compound; symmetry; system; theory; remark; result
triclinic Bi2B8O15 (bismuth octaborate); P-1; (001) facet, outermost layer O, subsurface BiB2O3; r2SCAN; -; surface relaxation Δz of the outer O atoms (relative to the slab center, outward positive) -0.23 Å
double perovskite Ba2MgWO6; Fm-3m; (100) surface, ending in half a plane of Ba over O; r2SCAN; -; surface relaxation Δz of the outer Ba atoms (relative to the slab center, outward positive) -0.22 Å
ScCoSi2; Cmcm; (001) surface, ending in Si over ScCo; r2SCAN; -; surface relaxation Δz of the outer Si atoms (relative to the slab center, outward positive) -0.14 Å
Na2ZnS2; Ibam; (110) surface, ending in Na over S; r2SCAN; -; surface relaxation Δz of the outer Na atoms (relative to the slab center, outward positive) -0.26 Å
Hf; P63/mmc; (10-10) surface, ending in Hf over 2 Hf; r2SCAN; -; surface relaxation Δz of the outer Hf atoms (relative to the slab center, outward positive) -0.07 Å
kyanite (Al2O5Si); -; (001) facet, outermost layer 2 O, subsurface Al and O; r2SCAN; -; surface relaxation Δz of the outer O atoms (relative to the slab center, outward positive) 0.00 Å
orthorhombic CaCo2Ga3 (110) surface; Cmcm; outermost layer half a plane of Ga, subsurface half a plane of Ga and Ca; r2SCAN; -; surface relaxation Δz of the outer Ga atoms (relative to the slab center, outward positive) -0.12 Å
monoclinic Cs3PuO4(OH)2·3H2O (100) surface; C2/c; outermost layer half a plane of CsO, subsurface H; r2SCAN; -; "surface relaxation Δz of the outer O atoms (relative to the slab center, outward positive) -0.16 Å; surface relaxation Δz of the outer Cs atoms (relative to the slab center, outward positive) -0.37 Å"
A15 IrV3 (111) surface; -; outermost layer half a plane of Ir, subsurface 3 V; r2SCAN; -; surface relaxation Δz of the outer Ir atoms (relative to the slab center, outward positive) -0.23 Å
monoclinic Bi2GaO5 (001) surface; C2/c; outermost layer Bi, subsurface O; r2SCAN; -; surface relaxation Δz of the outer Bi atoms (relative to the slab center, outward positive) -0.46 Å
monoclinic AlCuV2 (001) surface; P21/m; outermost layer CuAl, subsurface 2 V; r2SCAN; -; "surface relaxation Δz of the outer Al atoms (relative to the slab center, outward positive) 0.09 Å; surface relaxation Δz of the outer Cu atoms (relative to the slab center, outward positive) -0.12 Å"
tetragonal As4V5 (100) surface; I4/m; outermost layer As, subsurface V; r2SCAN; -; surface relaxation Δz of the outer As atoms (relative to the slab center, outward positive) 0.06 Å
BaNi2(PO4)2; R-3; (01-15) surface, ending in O over O; r2SCAN+U; -; surface relaxation Δz of the outer O atoms (relative to the slab center, outward positive) 0.04 Å
SiTeS; P21/c; (100) surface, ending in Te over S; r2SCAN+rVV10; -; surface relaxation Δz of the outer Te atoms (relative to the slab center, outward positive) 0.01 Å
chalcopyrite ZnSiP2; I-42d; (001) surface, ending in half a plane of P over ZnSi; r2SCAN; -; surface relaxation Δz of the outer P atoms (relative to the slab center, outward positive) 0.06 Å
antiperovskite Ca3SnO; Pm-3m; (110) surface, ending in half a plane of Ca over CaSnO; r2SCAN; The ionisation energy lies outside the usual range, so it may be wrong; surface relaxation Δz of the outer Ca atoms (relative to the slab center, outward positive) -0.38 Å
Ti2Cu3; I4/mmm; (103) surface, ending in half a plane of Cu over Ti, Cu and Cu; r2SCAN; -; surface relaxation Δz of the outer Cu atoms (relative to the slab center, outward positive) -0.10 Å
icosahedral boron arsenide (B6As); -; (10-11) facet, outermost layer As, subsurface B; r2SCAN; -; surface relaxation Δz of the outer As atoms (relative to the slab center, outward positive) 0.18 Å
hexagonal Cu10Sn3 (10-10) surface; P63/m; outermost layer 2 Cu, subsurface Cu5Sn; r2SCAN; -; surface relaxation Δz of the outer Cu atoms (relative to the slab center, outward positive) -0.25 Å
tetragonal Co4Ga5Mn (101) surface; P4/mmm; outermost layer CoGa, subsurface CoGa and MnGa; r2SCAN; -; "surface relaxation Δz of the outer Ga atoms (relative to the slab center, outward positive) 0.03 Å; surface relaxation Δz of the outer Co atoms (relative to the slab center, outward positive) -0.07 Å"
cubic Be13Sr (100) surface; Fm-3c; outermost layer half a plane of Sr, subsurface 2 Be; r2SCAN; -; surface relaxation Δz of the outer Sr atoms (relative to the slab center, outward positive) 0.20 Å
antiperovskite BiCa3N (100) surface; Pm-3m; outermost layer half a plane of Ca2N, subsurface CaBi; r2SCAN; -; surface relaxation Δz of the outer N atoms (relative to the slab center, outward positive) -0.12 Å
CrO; Cccm; (111) surface, ending in O over 2 Cr; r2SCAN+U; -; surface relaxation Δz of the outer O atoms (relative to the slab center, outward positive) -0.09 Å
B19 MoRh; Pmma; (100) surface, ending in MoRh over MoRh; r2SCAN; -; "surface relaxation Δz of the outer Mo atoms (relative to the slab center, outward positive) -0.14 Å; surface relaxation Δz of the outer Rh atoms (relative to the slab center, outward positive) -0.01 Å"
D0c AlPt3 (110) surface; -; outermost layer half a plane of Pt, subsurface Pt; r2SCAN; -; surface relaxation Δz of the outer Pt atoms (relative to the slab center, outward positive) -0.28 Å
FeB2O4; P-1; (011) surface, ending in B over 2 O; r2SCAN+U; -; surface relaxation Δz of the outer B atoms (relative to the slab center, outward positive) -0.31 Å
monoclinic Bi3S2Se2 (20-1) surface; C2/m; outermost layer BiSe, subsurface S; r2SCAN+rVV10; -; "surface relaxation Δz of the outer Bi atoms (relative to the slab center, outward positive) -0.02 Å; surface relaxation Δz of the outer Se atoms (relative to the slab center, outward positive) 0.17 Å"
cubic HoH2 (holmium dihydride); Fm-3m; (100) facet, outermost layer half a plane of Ho, subsurface 2 H; r2SCAN; -; surface relaxation Δz of the outer Ho atoms (relative to the slab center, outward positive) -0.20 Å
monoclinic Ba2CuO8P2 (100) surface; C2/m; outermost layer half a plane of Cu, subsurface O; r2SCAN; -; surface relaxation Δz of the outer Cu atoms (relative to the slab center, outward positive) -0.81 Å
monoclinic Au4Sb2Sr3 (001) surface; C2/m; outermost layer Au, subsurface Sr and Sb; r2SCAN+rVV10; -; surface relaxation Δz of the outer Au atoms (relative to the slab center, outward positive) -0.27 Å
tetragonal AlAuMg2Se4 (001) surface; I-42m; outermost layer half a plane of Mg, subsurface 2 Se; r2SCAN+rVV10; -; surface relaxation Δz of the outer Mg atoms (relative to the slab center, outward positive) -2.20 Å
Y2Fe2Si2C; C2/m; (001) surface, ending in YSi over Fe; r2SCAN; -; "surface relaxation Δz of the outer Si atoms (relative to the slab center, outward positive) -0.03 Å; surface relaxation Δz of the outer Y atoms (relative to the slab center, outward positive) -0.06 Å"